Ge(100)-(2×1), with one SH and one H on each dimer, and every SH on the same side of the row, recoil ejection of SH from the surface, 3.325 eV center-of-mass recoil of SH along the outward normal, with its S atom 0.23 Å below the highest atom and 1 S-Ge bond to the substrate, cell area 1.28 nm², T = 0 K, one trajectory
functional: r2SCAN molecular dynamics
force pulling the SH back (at 13.09 fs): 1.93 eV/Å
force pulling the SH back (at 26.08 fs): 1.74 eV/Å
force pulling the SH back (at 45.88 fs): 1.33 eV/Å
force pulling the SH back (at 70.08 fs): 0.60 eV/Å
force pulling the SH back (at 103.08 fs): 0.30 eV/Å